Computed values

hexagonal V2NAs(11-20) (#194), 4.6 Å film by DFT-r2SCAN → surface energy per unit area 1.5 J m-2
hexagonal hafnium titanium nitride HfTiN2 (#194), neutral titanium vacancy (V(Ti)), 32-atom cell, from the pure elements by r2SCAN+SOC → formation enthalpy 3.6 eV
monoclinic hafnium platinum nickel silicide HfPt2NiSi4 (#6), gold dopant on a platinum site (Au(Pt)) (9-fold site), 1 in 8 by BLYP (remark: doubtful: it includes the strain energy of another functional's geometry) → substitutional energy 1.4 eV
tetragonal tantalum silicide Ta2Si (#140), beryllium dopant on a silicon site (Be(Si)), 6.25% Be by DFT-r2SCAN → electronic DOS in a window of about ±0.4 eV centered on the Fermi energy 0.530 states/eV per atom
tetragonal cesium copper gold bromide Cs2CuAuBr6 (#139), potassium dopant on a cesium site (K(Cs)), 1 in 8 by DFT-r2SCAN → cell length a 7.652 Å, c-axis length 11.28 Å, mean distance between the dopant and its 12 nearest neighbours 3.839 Å, volume change per atom -0.844 %
SrCuSn2 intermetallic, (001) slab, about 9 Å thick by DFT-HSE06 → WF 4.0 eV
monoclinic Sr3Al2Sn4 intermetallic (#12), indium dopant on an aluminum site (In(Al)), 1 in 6 by MS1 → electronic DOS in a window of about ±0.4 eV centered on the Fermi energy 0.216 states/eV per atom
monoclinic cadmium arsenide CdAs2(001) (#14), 8.2 Å film by PET-OMAD-S (machine-learned potential) → surface energy per unit area 0.4 J m-2
rhombohedral cesium lanthanum telluride CsLaTe2 (#166) by DFT-r2SCAN → average electron effective mass 0.57 m_e
Y4CuIn (P21/m), (010) surface, 10.4 Å film by DFT (LDA) → electronic DOS in a window of about ±0.2 eV centered on the Fermi energy 1.297 states/eV per atom
trigonal Cs3H2Br (#164), neutral hydrogen vacancy (V(H)), 24-atom cell, from the pure elements by MS0 (remark: doubtful: it includes the strain energy of another functional's geometry) → formation enthalpy 0.9 eV
monoclinic scandium aluminum nitride Sc4Al3N7 (#8), neutral nitrogen vacancy (V(N)) (site 5 of 7), 42-atom cell, from the pure elements by DFT-PBEsol → formation enthalpy 3.7 eV
zirconium titanium iodide ZrTiI4, free-standing 2D crystal by DFT-PBEsol → cell length a 3.677 Å, unit-cell edge length b 6.670 Å, height difference Δz between the highest and lowest atoms 4.198 Å
monoclinic In6Ga4AsP5Sb4 (#5) by GAM → average volume per atom 29 Å3/atom
monoclinic CuCd2GaTe3S (#8) by DFT-HSE06 → volumetric mass density 5.562 g/cc, mean nearest-neighbor separation 2.513 Å, cell length a 8.626 Å, unit-cell edge length b 8.695 Å, c-axis length 7.478 Å, angle β between the conventional lattice vectors a and c 124.6 °
tetragonal francium manganese antimonide FrMnSb (#129), silicon dopant on an antimony site (Si(Sb)), 1 in 8 by HISS → calculated energy gap between occupied and unoccupied states 0.468 eV, total magnetization of the cell 1 μ_B, maximum site-projected spin moment 4.695 μ_B